Simulation summary

Task: estimate the r2SCAN+rVV10 result for H/InP(110) with 1.4 H atoms nm⁻² adsorbed on the originally clean surface (lateral cell area of 1.47 nm²).
Answer: Q_Bader (mean, before modification) of surface P that ends up bonded to 1 added H -0.82 e, mean QTAIM (Bader) atomic charge of surface P in the modified surface, 1 added H attached -0.13 e, starting mean length of the surviving P–In back bonds at surface P to which 1 added H will be bonded 2.528 Å and mean interatomic distance along intact P–In back bonds in the modified surface, for surface P binding 1 added H 2.659 Å

Q: What does rev-vdW-DF2 give for monoclinic Pt₃Si?
A: The formation enthalpy is -0.49 eV/atom.
In the lab, Pt3Si (phase not stated) shows a formation enthalpy of -211 kJ/mol (298 K).

Q: What does r2SCAN+rVV10 give for one N2 molecule in glassy AlN (at rest in the lowest-energy site of one cell, centered 2.19 Å from the nearest atom of the pristine glass, shortest N–N contact 2.27 Å) (remark: a learned potential made the glass; for the intact gas, which may also react with the glass; the gas is partly an ion, which semilocal DFT favours)?
A: The highest harmonic vibrational wavenumber of the guest in the rigid glass is 2230 cm^-1, the 2nd highest harmonic normal-mode frequency of the gas species with the glass network fixed is 410 cm^-1, the 3rd highest harmonic vibrational wavenumber of the guest in the rigid glass is 380 cm^-1, the 4th highest harmonic normal-mode frequency of the gas species with the glass network fixed is 330 cm^-1, the 5th highest harmonic normal-mode frequency of the gas species with the glass network fixed is 250 cm^-1 and the 6th highest harmonic normal-mode frequency of the gas species with the glass network fixed is 140 cm^-1.

Q: What does ωB97M-V//ωB97X-D3(BJ) give for gaseous IrMe(CO)4 (name: tetracarbonyl(methyl)iridium)?
A: The proportion of Ir 5d character in the vertically ionised molecular orbital is 49 %, the proportion of C 2p character in the vertically ionised molecular orbital is 19 %, the proportion of O 2p character in the vertically ionised molecular orbital is 15 %, the proportion of C 2s character in the vertically ionised molecular orbital is 12 %, the share of the vertical-ionization hole orbital not accounted for by the isolated atoms' occupied shells is 5 % and the root-mean-square orbital radius r_rms of the electron removed by vertical ionization is 1.8 Å.

Q: What does RPBE give for boron impurity at the CSL Σ5 (310)[001] symmetric tilt boundary in fcc iridium (1 solute atom per 0.94 nm²) (remark: only its sign in r2SCAN was checked against measurements)?
A: The solute-induced change in the work of separation per solute atom in the Rice-Wang model, lowest-energy site on either fracture surface (negative = embrittling) is -0.44 eV.

Q: What does ωB97M-V//ωB97X-D3(BJ) give for the gas-phase dissociative electron attachment e⁻ + Mo(NCMe) → Mo⁻ + MeCN (NCMe: acetonitrile) (remark: not checked against measurements)?
A: The 0 K thermochemical threshold energy is -0.04 eV.

Task: estimate the r²SCAN result for a Zn atom (neighbours O at 1.85, 1.94, 1.96 and 2.06 Å; nearest metal Zn at 2.75 Å; 4.87 Å from the defect) at an O vacancy holding one H (charge 0; as H on metal; the missing O was bonded to 2 Ga and 1 Zn; nearest metals Zn at 1.6 Å, Ga at 1.8 Å, Zn at 3.0 Å, Ga at 3.0 Å and Zn at 3.4 Å) in amorphous GaZnO_x (Ga/Zn = 1/2) (remark: not checked against measurements; a learned potential made the glass; the isotropic part lacks core polarization; this form is never the stable one in HSE06).
Answer: ⁶⁷Zn Fermi contact coupling constant -6.3 MHz, ⁶⁷Zn hyperfine coupling A_xx (smallest-magnitude principal value) -5.7 MHz, ⁶⁷Zn hyperfine coupling A_yy (intermediate-magnitude principal value) -6.2 MHz and ⁶⁷Zn hyperfine principal value (largest in magnitude) -6.9 MHz

Q: What does optB88-vdW//r2SCAN+rVV10 give for the reaction O-H* + MoF6 → O-MoF5* + HF at a full inhibitor layer of butylphosphonic acid (bound by BuPO3H2 + OH* → PC4H10O3* + H2O; 3.4 per nm²), less one molecule per cell, on a-SiO₂ (4.1 OH/nm²) (lateral cell area: 1.45 nm²) (remark: not checked against measurements; one patch of a glass that a learned potential made; the slab has a lower form)?
A: The reaction energy from the separated reactants to the adsorbed products is -0.24 eV.

Task: estimate the HSE06-D3(BJ)//r2SCAN+rVV10 result for the etch step *AlF2 + HF(g) → *AlF2-F + H (on 1 O) (HF splitting its H-F bond) on fluorinated α-Al2O3(0001), with 5.1 terminal F and 5.1 bridging F per nm² (periodic slab with a lateral area of 1.37 nm²) (remark: not checked against measurements; other bonds change too; the product isn't quite the equation's).
Answer: ΔE (separated reactants → product) -0.33 eV

Q: What does r²SCAN give for an O atom (bonded to 3 In and 1 Zn; 3.32 Å from the defect) at interstitial H (charge -1; as a hydroxyl; nearest metals Zn at 2.5 Å, Zn at 2.6 Å, In at 2.6 Å, In at 2.6 Å and In at 2.8 Å) in amorphous InZnO_x (In/Zn = 2/1) (remark: such values missed their lab check; a learned potential made the glass; it may ionize in a larger cell; metals trap two of the electrons, and in HSE06 such forms are almost never as stable as charge +1; includes a lasting rearrangement of the glass)?
A: The C_Q(¹⁷O) is 1.74 MHz and the asymmetry parameter of the nuclear quadrupole interaction is 0.59.

Task: estimate the rev-vdW-DF2 result for the reaction Ru(chd)(CO)* → Ru(chd)* + CO* on Ru(10-11) (chd: 1,3-cyclohexadiene) (remark: the barrier may be far too high, as the path may not begin at the reactant's lowest pose).
Answer: transition-state Ru–C bond length for the bond being broken 2.85 Å, absolute value of the transition-state imaginary frequency, frozen slab 16 cm^-1, total net Bader charge of the adsorbed species in the TS geometry -0.21 e and change in forward activation energy on including zero-point energy 0.09 eV

Task: estimate the r2SCAN + Landauer transport result for the (31-41) twin boundary in WC-type WC (remark: this method missed its lab check on pure metals' clean boundaries).
Answer: area-normalized resistance 7.92 fΩ m², average reflection probability R 68.3 % and Landauer–Büttiker conductance per unit area 0.08623 ×10¹⁵ S/m²

Task: estimate the r2SCAN+rVV10 result for the removal of one surface atom as AlH3(g) on H-adsorbed Al(111) (θ = 4.8 H/nm², initially adsorbate-free surface) (lateral cell area of 0.83 nm²) (remark: not checked against measurements; a rebuilt layer, which a real surface needn't reach; an upper bound).
Answer: energy required for removal at the least strongly held site found, any ligands being taken from the surface 1.48 eV

Task: estimate the r²SCAN result for a Ga atom (bonded to 4 O at 1.82 to 1.90 Å) (the lower in coupling of 2 such) in low-density a-InGaZnO₄ model with ρ = 5.53 g·cm⁻³ (quenched structure 7, no defects) (remark: such values missed their lab check; a learned potential made the glass).
Answer: C_Q (e²qQ/h) of ⁷¹Ga -18.4 MHz and asymmetry parameter of the nuclear quadrupole interaction 0.85

Q: What does ωB97M(2)//PBE0-D3(BJ) give for the gas-phase reaction Zr(MeCp)(OtBu)3 → Zr(MeCp)(OtBu)2 + OtBu (remark: not checked against measurements)?
A: The bond dissociation energy at 298 K (as an enthalpy) is 459.7 kJ/mol.

Task: estimate the LAK on r2SCAN geometries result for an O atom (bonded to 4 In; 3.12 Å from the defect) at an O vacancy (charge 0; the missing O was bonded to 1 In, 1 Ga and 1 Zn; nearest metals Zn at 1.5 Å, Ga at 1.7 Å, In at 2.1 Å, Ga at 2.9 Å and Zn at 3.5 Å) in amorphous In-Ga-Zn oxide (In:Ga:Zn = 2:1:1) (remark: such values missed their lab check; a learned potential made the glass).
Answer: C_Q(¹⁷O) 2.44 MHz